Calculated properties

At the DFT-HSE06 level, a Te-on-O substitution (Te_O) in m-hafnium oxide (charge +1, spin 1/2, on the O site with 3 Hf at a mean 2.08 Å, about C1 symmetry, nucleus: O with 4 Hf at 2.17 to 2.26 Å, 2.85 Å from the atom with the most spin) (remark: this charge is never the stable one) shows an isotropic hyperfine interaction with the oxygen-17 nucleus of -31.9 MHz, an electron–nuclear dipolar coupling constant T for ¹⁷O (A∥ = A_iso + 2T) of -7.96 MHz, a ¹⁷O quadrupole coupling constant of -0.64 MHz, an EFG asymmetry parameter η of 0.85, a net unpaired spin inside the atomic Voronoi polyhedron of 0.061 electrons and a PAW-sphere s spin population of the atom of 0.004 electrons.
According to PBEsol on HSE06 geometries, a Ga-on-Al substitution paired with an O-site vacancy (Ga_Al–V_O) in θ-alumina (charge -1, spin 1/2, on the Al site with 4 O at a mean 1.77 Å and the O site with 3 Al at a mean 1.79 Å, about C1 symmetry, nucleus: O with 2 Al at 1.80 to 1.84 Å and 1 Ga at 1.91 Å, 4.36 Å from the atom with the most spin) has an isotropic hyperfine interaction with the oxygen-17 nucleus of -53.9 MHz, an electron–nuclear dipolar coupling constant T for ¹⁷O (A∥ = A_iso + 2T) of -6.34 MHz, a ¹⁷O quadrupole coupling constant of 2.50 MHz and a net unpaired spin inside the atomic Voronoi polyhedron of 0.043 electrons.
According to DD-PBE0 on HSE06 geometries, an Ag-on-Zr substitution (Ag_Zr) in monoclinic zirconia (charge -2, spin 1/2, about C1 symmetry, nucleus: O with 2 Zr at 1.99 to 2.08 Å and 1 Ag at 2.07 Å, 2.07 Å from the atom with the most spin) has an isotropic hyperfine interaction with the oxygen-17 nucleus of -58.7 MHz, an electron–nuclear dipolar coupling constant T for ¹⁷O (A∥ = A_iso + 2T) of -21.4 MHz, a ¹⁷O quadrupole coupling constant of -2.96 MHz and a net unpaired spin inside the atomic Voronoi polyhedron of 0.130 electrons.